DFT results

cubic Y2O3 [Ia-3], Al on Y's site next to Ca on Y's site, charge 0, spin 1/2, on the Y site with 6 O at a mean 2.28 Å and the Y site with 6 O at a mean 2.28 Å, about C1 symmetry, nucleus: Y with 6 O at 2.24 to 2.35 Å, 5.0 Å from the atom with the most spin by PBEsol on HSE06 geometries (remark: a lower, rearranged state exists) -> integrated spin magnetization in the atom's Voronoi volume 0.002 electrons
4H-CSi [P6₃mc], Oᵢ-Mg_{Si}, 4H polytype, charge +1, spin 1/2, on the quasi-cubic site of Si, about C1 symmetry, nucleus: Si with 4 C at 1.86 to 1.88 Å, 1.86 Å from the atom with the most spin, the lower in isotropic coupling's size of 2 such by DD-PBE0 on HSE06 geometries -> integrated spin magnetization in the atom's Voronoi volume 0.004 electrons
ordered Hf₀.₅Zr₀.₅O₂ [Pc], Ti_{Hf}-La_{Hf}, polar orthorhombic phase, Hf and Zr in alternate (001) planes, charge 0, spin 1/2, about C1 symmetry, nucleus: Ti with 7 O at 1.86 to 2.40 Å, part of the defect, 2.16 Å from the atom with the most spin by DD-PBE0 on HSE06 geometries (remark: a lower, rearranged state exists) -> integrated spin magnetization in the atom's Voronoi volume -0.034 electrons
rutile O₂Sn [P4₂/mnm], Ni_{Sn}, charge -1, spin 3/2, about D2h symmetry, nucleus: Sn with 6 O at 2.03 to 2.09 Å, 3.68 Å from the atom with the most spin, mean of 4 alike by DD-PBE0 on HSE06 geometries (remark: the ground state is unsure) -> integrated spin magnetization in the atom's Voronoi volume 0.002 electrons